Calculated properties

r2SCAN+rVV10 with HSE06 band edges predicts that W at an interstitial site in rocksalt PbSe (with the pure elements as reservoirs) (remark: a lower state may be missing; not checked against measurements) has a formation energy with Fermi level in mid gap of 3.70 eV and a most stable charge with Fermi level in mid gap of 4 e.
r²SCAN predicts that a free-standing [111] nanowire (d = 0.96 nm) of OsAl (space group Pm-3m, No. 221) (28 atoms per repeat, as Al14Os14) (remark: magnetic here, unlike the bulk, perhaps spuriously; functionals differ widely on its moments) has a density of states at the Fermi level of 0.673 states/(eV atom).
PBE0-D3(BJ)//ωB97X-D3(BJ) predicts that the gas-phase dissociative ionization e⁻ + Te(NEt2)(OH) → Te(OH)⁺ + NEt2 + 2 e⁻ (remark: not checked against measurements) has a thermochemical threshold energy at 0 K of 10.47 eV.
rev-vdW-DF2//r2SCAN+rVV10 predicts that the etch step *RuCl3 + *Cl → RuCl4(g) (the Ru is an adatom, and takes Cl from the terrace) on Ru(10-10) with 6.5 Cl per nm² on its terrace (0.92 nm² cell) (remark: not checked against measurements; a structure isn't fully relaxed; its electronic state is in doubt; r2SCAN+rVV10's magnetism here may be an artefact; the open-shell product is less sure) has a reaction energy (to the separated products) of 5.63 eV and a desorption energy of the gaseous product of 5.51 eV.
HISS predicts that the chlorine-on-oxygen substitutional defect in amorphous indium-gallium-zinc oxide (In:Ga:Zn molar ratio of 4:2:3) (at an O site originally bonded to Ga at 1.89 Å, Ga at 1.92 Å, In at 2.29 Å, In at 2.30 Å) (remark: a learned potential made the glass; not checked against measurements; one site in one model; may include the glass's own relaxation) has a Fermi level, counted upwards from the conduction band minimum, at which the ion takes two electrons and parts into a neutral O vacancy and a distant ion (charge +1) of 0.34 eV.
ωB97M-V/SMD//B3LYP-D4 with no outer waters predicts that the [Ir(C$_{5}$H$_{7}$O$_{2}$)(H$_{2}$O)$_{4}$]²⁺ complex in water (octahedral, singlet, ligand bound by 2 carbonyl O; ligand, in any protonation state: acetylacetonate) has a Wiberg bond order from Ir to the ligand's carbonyl O of 0.48, a lowest Wiberg bond order from Ir to water of 0.32 and a highest Wiberg bond order from Ir to water of 0.38.
r2SCAN on HSE06 geometries gives Rh at an interstitial site in Si (charge +1, spin 1, about Td symmetry, nucleus: Si with 4 Si at 2.36 to 2.40 Å and 1 Rh at 2.75 Å, 2.75 Å from the atom with the most spin, mean of 6 alike) a net spin on the atom (in its Voronoi cell) of 0.023 electrons.
PBEsol ΔSCF on r2SCAN+rVV10 geometries gives a surface Hf atom (bonded to 6 O, and to F of the adsorbate; 1.4 Å below the adsorbate-free surface's top heavy atom; one of 2 alike) beside intact adsorbed SiF4 on pristine monoclinic HfO$_{2}$(-111) (coverage 0.76 per nm²) (remark: its lab check passed, but had no case like this; its calibration, in a metal, may not carry over; at best metastable, as a reacted form is lower; less sure for a transition metal in a compound) a core-level Hf 4f7/2 binding energy (from the vacuum level of the adsorbate-free surface, calibrated to one measured line) of 21.46 eV.
optB86b-vdW on r2SCAN geometries gives vacancy-mediated Ga diffusion in NbC (space group Fm-3m, No. 225) (on C's site, paired with a vacancy of C) (remark: not checked against measurements) a solute-vacancy binding energy (positive if they attract) of -0.02 eV.
RPBE on r2SCAN geometries predicts that one impact of a neutral 15 eV Ar atom on reconstructed clean β-Si$_{3}$N$_{4}$(0001) (incident along the normal, aimed at a point 0.1 Å from the middle of the widest gap between the top atoms, on a line that passes 0.24 Å from N 1.7 Å below the top and 1.54 Å from Si 1.9 Å below the top, slab at 0 K, at the moment of the greatest force on the projectile) (remark: not checked against measurements; one trajectory, not a mean) has a potential energy (relative to the slab at rest and the projectile far away) of 6.70 eV.
r2SCAN+rVV10 predicts that the band of the Si-O stretch of OH bonded to Si (mixed with the motion of the slab's own bonds; the lower in wavenumber of 2 such; one mode per cell) at the reacting site before the step O-H* + (O)2Hf(C5H5)(NMe2)* → (O)3Hf(C5H5)* + HNMe2 (earlier: HfCp(NMe2)3 binds at O-H and loses NMe2 as HNMe2, then the grafted group loses NMe2 as HNMe2 to another O-H) on amorphous SiO$_{2}$ with 4.1 OH/nm² (1.5 nm² cell) (remark: not checked against measurements; one small patch, and a learned potential made the glass) has an infrared intensity (per cell, field normal to the surface) of 0.4 km/mol.
HSE06 on r2SCAN geometries predicts that a Zn atom (bonded to 4 O; 2.98 Å from the defect) at interstitial H (charge -1; as H on metal; nearest metals In at 1.9 Å, In at 2.0 Å, In at 2.8 Å, Zn at 3.0 Å and In at 3.2 Å) in amorphous ternary oxide containing indium and zinc in a mole ratio of 5 to 1 (remark: such values missed their lab check; a learned potential made the glass; usually not the lowest form at this charge; includes a lasting rearrangement of the glass) has a quadrupole coupling C_Q of ⁶⁷Zn of -22.1 MHz.
rev-vdW-DF2//r2SCAN+rVV10 predicts that the etch step (*C)3Si• + CH3F(g) → (*C)3SiF + CH3(g) (the dangling bond taking F from CH3F) on 4H-SiC(0001), with one H on each top Si atom (0.98 nm² cell) (remark: not checked against measurements; on the hexagonally stacked one of this polytype's two terraces) has an adsorption energy before reaction (negative if bound) of -0.13 eV, a reaction energy (from the separated reactants to the separated products) of -1.51 eV, a reaction energy (from the separated reactants to the adsorbed products, before desorption) of -1.63 eV and a desorption energy of the gaseous product of 0.12 eV.
HISS gives an O vacancy near the interface of HfO2 on Ge(001) (0.4 Å into the amorphous HfO2 from interface 1, the upper (001) face of Ge against HfO2, at a site bonded to 2 Ge + 1 Hf, Fermi level at the VBM of Ge, against O2 molecules) (remark: one site in one model; includes a wider rearrangement of the stack; not checked against measurements) a formation energy (charge -1) of 4.68 eV.
LAK on r2SCAN geometries predicts that a Zn atom (bonded to 4 O; 2.56 Å from the defect) at interstitial H (charge -1; as a hydroxyl; nearest metals Zn at 2.4 Å, Zn at 2.6 Å, Zn at 2.6 Å, Zn at 2.6 Å and Zn at 2.7 Å) in amorphous ternary oxide containing gallium and zinc in a mole ratio of 1 to 2 (remark: such values missed their lab check; a learned potential made the glass; metals trap two of the electrons, and in HSE06 such forms are almost never as stable as charge +1; includes a lasting rearrangement of the glass; the sign means little, as η is near 1) has a quadrupole coupling C_Q of ⁶⁷Zn of -25.1 MHz.
DD-PBE0 predicts that H_i defect in amorphous In-Mg oxide, cation ratio In:Mg = 5:1 (145-atom sample no. 5) (remark: a learned potential made the glass; the activation energy is too high, to judge by measurements on In-Ga-Zn oxides) has a long-range migration barrier from the deepest site (charge +1) of 0.99 eV.
LAK on r2SCAN geometries predicts that BP (space group F-43m) doped with Se to 2.7×10²¹ cm⁻³ (6.25% substitution of P) (periodic array of neutral dopants, at the undoped r2SCAN lattice, no spin-orbit coupling) (remark: the same calculation in HSE06 missed its lab check) has a Fermi level above the valence band edge of 2.183 eV, an optical effective mass of the electrons of 0.461 m_e and a unscreened plasma energy of 2.83 eV.
HSE06 predicts that F on O's site next to interstitial F in InGaZnO4 (space group P2/m) (with its cations ordered, on the O site with 2 Ga + 2 Zn neighbours at a mean 1.99 Å, net spin 1 μB at charge +1 and 0 μB at charge 0) has a transition level above valence band (+1/0) of 0.50 eV and a transition level below conduction band (+1/0) of 2.52 eV.
ωB97M-V/SMD//B3LYP-D4 with 12 explicit outer waters and a learned potential's vibrations predicts that the aqueous conversion of [Sb(O2)(OH)5]²⁻ (octahedral, singlet, ligand bound by 1 O) to [SbO(HO2)(OH)4]²⁻ (octahedral, singlet, ligand bound by 1 O, protonated at O) (balanced by liquid water; ligand, in any protonation state: peroxide) (remark: not checked against measurements; unsure by about 10 kJ/mol) has a standard Gibbs energy change at 25 °C of 3.0 kJ/mol.
rev-vdW-DF2 gives substitutional Ir replacing one Si atom at a depth of 5.4 Å beneath the Si-terminated C49-TiSi$_{2}$(021) surface (axes a < c < b) (remark: this method missed its lab check on pure metals; the real surface would probably be partly covered by its own adatoms) a substitution energy (Ir taken from solid Ir, Si returned to solid Si) of 0.97 eV.
DD-r2SCAN gives Y on Zr's site next to interstitial H in HfZrO4 (space group Pc) (net spin 0 μB at charge 0 and 1 μB at charge -1) (remark: one charge is never the lowest (negative U); such values missed their lab check) a vertical photoionization energy (electron release from charge -1) of 1.78 eV.
PBE0-D3(BJ)//ωB97X-D3(BJ) predicts that gaseous Pd(OH)(Me-amd)⁺ (doublet, cation of: (N,N'-dimethylacetamidinato)(hydroxo)palladium) has an electronic energy of the quartet relative to the doublet of 0.54 eV.
PBEsol on HSE06 geometries gives a vacancy–Al defect pair (Vac$_{\mathrm{O}}$–Al$_{\mathrm{La}}$) in hexagonal La$_{2}$O$_{3}$ (charge -1, spin 1/2, on the O site with 4 La at a mean 2.39 Å, about Cs symmetry, nucleus: La with 6 O at 2.38 to 2.84 Å, with the most spin, mean of 2 alike) (remark: hardly checked against measurements for such a metal; the orbital term is left out, and may be large; the isotropic part lacks core polarization) an isotropic ¹³⁹La hyperfine coupling a of 72.4 MHz and an axial ¹³⁹La hyperfine coupling b (A∥ = a + 2b) of 13.3 MHz.
rev-vdW-DF2 gives AlH2Cp adsorbed on Al/Ru-terminated RuAl(110) (remark: an adsorbate's ring lies on the surface, and has nearly left its metal) a shortest bond from adsorbate Al to surface Ru of 2.45 Å, a shortest bond from adsorbate Al to surface Al of 2.57 Å, a shortest bond from adsorbate C to surface Ru of 2.23 Å, a shortest bond from adsorbate H to surface Ru of 1.70 Å, a longest C-C bond length within the adsorbate of 1.53 Å and a Al-C bond length within the adsorbate of 2.03 Å.